- WRh5 in P-62m, #189, (10-10)-oriented surface, 12.2 Å film: HSE06 work function 4.24 eV